DFT results

PBEsol gives the tetragonal WRu$_{3}$Si$_{2}$(101) surface [P4/mmm] (d$_{slab}$ = 11.0 Å) an electronic density of states near the Fermi level (within about 0.2 eV) of 0.597 states/eV per atom.
PBEsol gives the monoclinic V$_{2}$W$_{5}$(001) surface [C2/m] (d$_{slab}$ = 6.9 Å) an electronic density of states near the Fermi level (within about 0.2 eV) of 1.014 states/eV per atom.
PBEsol gives tetragonal TaGa$_{2}$Al [I4/mmm] an electronic density of states near the Fermi level (within about 0.2 eV) of 0.189 states/eV per atom, a Fermi velocity averaged over the Fermi surface of 3.409 10⁵ m/s, a G$_{Hill}$ of 96.66 GPa, a Hill-averaged Young's modulus of 235.3 GPa, an elastic constant C$_{11}$ of 256.8 GPa and an elastic constant C$_{12}$ of 93.78 GPa.
PBEsol gives the quaternary Heusler MnRhCoSn(110) surface [F$\bar{4}$3m] (d$_{slab}$ = 6.4 Å) an electronic density of states near the Fermi level (within about 0.2 eV) of 0.902 states/eV per atom, an electron spin polarization in an energy window around E$_{F}$ of -5.06 % and a maximum local spin moment of 3.766 μ_B.
PBEsol gives Rh5Pt3 [P4/mmm] an electronic density of states near the Fermi level (within about 0.2 eV) of 1.640 states/eV per atom, a G$_{Hill}$ of 140.3 GPa, a Hill-averaged Young's modulus of 362.9 GPa, an elastic constant C$_{11}$ of 496.3 GPa, an elastic constant C$_{12}$ of 164.6 GPa and an elastic constant C$_{13}$ of 222.2 GPa.
r²SCAN gives the (100) surface of Y2CuSe [Cmcm] (11.6 Å film) an electronic density of states near the Fermi level (within about 0.2 eV) of 0.694 states/eV per atom.
r2SCAN+D3(BJ) predicts that monoclinic SnTaVS$_{6}$ [Cm] (remark: doubtful: the average over energy may be far from the value at the Fermi level itself, and can even change the other way) has an electronic density of states near the Fermi level (within about 0.2 eV) of 0.149 states/eV per atom.
LDA gives the tetragonal LaCoPdSb$_{2}$(110) surface [P4/nmm] (d$_{slab}$ = 9.0 Å) an electronic density of states near the Fermi level (within about 0.2 eV) of 0.738 states/eV per atom.
r²SCAN predicts that the (110) surface of PdAgZnIn [F-43m] (6.8 Å film) has an electronic density of states near the Fermi level (within about 0.2 eV) of 0.406 states/eV per atom.
vdW-DF predicts that tetragonal Y$_{5}$RhAu$_{4}$ [P4/mmm] has an electronic density of states near the Fermi level (within about 0.2 eV) of 0.641 states/eV per atom.
mBEEF predicts that orthorhombic La$_{3}$Zn$_{2}$Ga [Cmmm] has an electronic density of states near the Fermi level (within about 0.2 eV) of 1.082 states/eV per atom.
r²SCAN gives monoclinic MnNiS$_{4}$ [C2/m] an electronic density of states near the Fermi level (within about 0.2 eV) of 0.256 states/eV per atom, an electron spin polarization in an energy window around E$_{F}$ of -39.59 % and a maximum local spin moment of 3.003 μ_B.
PBEsol gives the orthorhombic Sc$_{2}$Ni$_{2}$Zn(010) surface [Immm] (d$_{slab}$ = 5.1 Å) an electronic density of states near the Fermi level (within about 0.2 eV) of 1.031 states/eV per atom.
HSE03 predicts that an ultrathin sheet of hexagonal Co$_{2}$AsTe$_{2}$ [P6$_{3}$/mmc] (3 ML) has an electronic density of states near the Fermi level (within about 0.2 eV) of 0.202 states/eV per atom.
PBEsol gives tetragonal Ta$_{5}$Mo [P4/mmm] an electronic density of states near the Fermi level (within about 0.2 eV) of 1.133 states/eV per atom.
PBEsol gives the orthorhombic EuFeO$_{3}$(100) surface [Pnma] (d$_{slab}$ = 5.3 Å) (remark: not the ground state) an electronic density of states near the Fermi level (within about 0.2 eV) of 1.456 states/eV per atom, an electron spin polarization in an energy window around E$_{F}$ of 73.13 % and a maximum local spin moment of 6.342 μ_B.
r²SCAN predicts that the tetragonal LaCuZnGa$_{2}$(100) surface [I$\bar{4}$m2] (d$_{slab}$ = 6.4 Å) (remark: doubtful) has an electronic density of states near the Fermi level (within about 0.2 eV) of 0.617 states/eV per atom.
LDA gives trigonal YScSb$_{2}$ [P$\bar{3}$m1] an electronic density of states near the Fermi level (within about 0.2 eV) of 0.225 states/eV per atom and a Fermi velocity averaged over the Fermi surface of 4.962 10⁵ m/s.
BLYP gives the monoclinic Mg$_{2}$IrZn$_{2}$(001) surface [C2/c] (d$_{slab}$ = 6.6 Å) (remark: doubtful) an electronic density of states near the Fermi level (within about 0.2 eV) of 0.337 states/eV per atom.
r²SCAN gives the trigonal Si$_{4}$CGe$_{3}$(11$\bar{2}$0) surface [P3m1] (d$_{slab}$ = 5.5 Å) (remark: doubtful) an electronic density of states near the Fermi level (within about 0.2 eV) of 0.192 states/eV per atom.
PBEsol predicts that tetragonal Ca$_{4}$Sb$_{2}$N [I4/mmm] has an electronic density of states near the Fermi level (within about 0.2 eV) of 0.466 states/eV per atom, a G$_{Hill}$ of 25.02 GPa, a Hill-averaged Young's modulus of 64.43 GPa, an elastic constant C$_{11}$ of 98.64 GPa, an elastic constant C$_{12}$ of 24.27 GPa and an elastic constant C$_{13}$ of 27.48 GPa.
r2SCAN+SOC predicts that the hexagonal ZrNbRuC(11$\bar{2}$0) surface [P$\bar{6}$m2] (d$_{slab}$ = 4.7 Å) has an electronic density of states near the Fermi level (within about 0.2 eV) of 0.723 states/eV per atom.
HSE03 predicts that a (10-10) film of Ag5Al (about 9 Å thick ({11-20} on the underlying hexagonal axes)) (remark: doubtful) has an electronic density of states near the Fermi level (within about 0.2 eV) of 0.252 states/eV per atom.
PBEsol predicts that the tetragonal HfGeS(100) surface [P4/nmm] (d$_{slab}$ = 5.4 Å) has an electronic density of states near the Fermi level (within about 0.2 eV) of 0.649 states/eV per atom.
PBEsol predicts that the orthorhombic BaPd$_{2}$Al$_{5}$(010) surface [Immm] (d$_{slab}$ = 18.3 Å) has an electronic density of states near the Fermi level (within about 0.2 eV) of 0.421 states/eV per atom.
PBEsol gives the (100) surface of Ti2Mo3 [C2/m] (6.3 Å film) an electronic density of states near the Fermi level (within about 0.2 eV) of 1.285 states/eV per atom.
PBEsol gives the tetragonal CaPtAuAl$_{2}$(100) surface [P4/nmm] (d$_{slab}$ = 8.6 Å) (remark: doubtful) an electronic density of states near the Fermi level (within about 0.2 eV) of 0.599 states/eV per atom.
PBEsol predicts that the rhombohedral SrCaRhGa(11$\bar{2}$0) surface [R3m] (d$_{slab}$ = 6.4 Å) has an electronic density of states near the Fermi level (within about 0.2 eV) of 0.731 states/eV per atom.
OFR2 gives tetragonal GaSn$_{2}$Bi [I$\bar{4}$2d] an electronic density of states near the Fermi level (within about 0.2 eV) of 0.103 states/eV per atom.
HSE06 predicts that the (110) surface of LaScPd2 [P4/mmm] (7.2 Å film) has an electronic density of states near the Fermi level (within about 0.2 eV) of 0.544 states/eV per atom.
HSE03 predicts that monoclinic NbMoS$_{3}$Se [Pm] has an electronic density of states near the Fermi level (within about 0.2 eV) of 0.415 states/eV per atom.
HISS predicts that the (10-11) surface of TaCo6Si6 [P6/mmm] (10.9 Å film) has an electronic density of states near the Fermi level (within about 0.2 eV) of 0.281 states/eV per atom.